Within optB88-vdW//rev-vdW-DF2, PF$_{3}$-precovered Mo(110) (3.6 PF$_{3}$ per nm²) with adsorbed HCOOH (1.12 nm² cell) (remark: the same calculation in rev-vdW-DF2 missed its lab check on clean surfaces) is found to have an E$_{ads}$ (negative if bound) of -1.89 eV and an E$_{ads}$ − E$_{ads}$(clean surface), positive if weaker of -0.16 eV.

Within PBEsol + Kubo-Greenwood, Si randomly substituted for Al in rhodium aluminide (Pm$\bar{3}$m, #221) (11.8 per 100 lattice sites, or 24% of the Al sites, atoms at rest, averaged over directions) (remark: over 15% unsure, as the sampled cells differ; the extrapolation to zero broadening is over 20% unsure; a cell changed shape, which a film might not allow) is found to have a residual electrical resistivity of 12.3 μΩ-cm and a residual resistivity per unit defect concentration of 1.0 μΩ cm per % of sites.

Within HSE06 on r2SCAN geometries, an O atom (bonded to 2 In and 1 Ga; 3.05 Å from the defect) at an O vacancy (charge 0; the missing O was bonded to 3 In and 1 Ga; nearest metals In at 1.9 Å, In at 2.1 Å, In at 2.4 Å, Ga at 2.4 Å and Ga at 3.7 Å) in amorphous In-Ga-Zn-O (In:Ga:Zn = 3:2:1) (remark: such values missed their lab check; a learned potential made the glass; it may ionize in a larger cell) is found to have a ¹⁷O NMR quadrupolar coupling parameter C_Q of 5.33 MHz.

SiH$_{2}$I$_{2}$* dissociation to SiHI$_{2}$* + H* on the Ni/Si termination of NiSi(111), EtCp-precovered at 1.9 nm⁻² (1.54 nm² cell) was studied in harmonic transition-state theory on RPBE//rev-vdW-DF2 (remark: the saddle has no imaginary mode on a rigid slab; the reactant is unbound in this method, so this means little), where its log10 of the forward rate coefficient in s⁻¹ at 200 °C equals 12.7, its log10 of the forward rate coefficient in s⁻¹ at 300 °C equals 12.6 and its log10 of the forward rate coefficient in s⁻¹ at 400 °C equals 12.5.

CH$_{3}$NC(CH$_{3}$)NCH$_{2}$* dissociation to CH$_{3}$NC(CH$_{3}$)NCH* + H* at the (111) surface of copper was studied in rev-vdW-DF2, where its C-H bond length in the transition state (breaking bond) equals 1.72 Å, its rigid-slab imaginary frequency at the first-order saddle point, given as a positive number equals 992 1/cm, its q$_{ads}$(TS), net Bader charge equals -0.65 e and its ZPE difference between transition state and initial state equals -0.17 eV.

Rh$_{\mathrm{Ba}}$ in tetragonal BTO was studied in DD-RSH-CAM (remark: the perfect host is probably unstable at 0 K), where its 0–0 transition energy for hole capture starting from charge state 0 equals 2.19 eV, its lattice reorganization energy λ (h⁺ capture, initial q = 0) equals 1.88 eV, its average phonon energy ⟨ħω⟩ for hole trapping at a defect of charge 0 equals 45 meV and its classical activation barrier to radiationless hole capture at a centre of charge 0 equals 0.01 eV.

Within HSE06 ΔSCF on r2SCAN+rVV10 geometries, a C atom (in C2H5; bonded to 2 H and C, and to O of the surface) of reacted ZnEt2 (split into C2H5Zn (on Cu and O) and C2H5O (with O from the slab, with no bond to the surface)) on pristine Cu$_{2}$O (111) facet (coverage 0.81 per nm²) (remark: not checked against measurements; another termination may be more stable; the surface is metastable, as it has a lower form; includes a rearrangement of the slab; other products may be lower; less sure, as electrons probably drifted into a level that the hole pulls down) is found to have a C 1s BE shift from C bonded to 2 H, C and Zn in gaseous ZnEt2 of 1.93 eV.

Within ωB97X-D3(BJ), gaseous CoH(SiH2Cl)Cl(PF3)3 is found to have a permanent electric dipole moment (μ) of 2.45 D.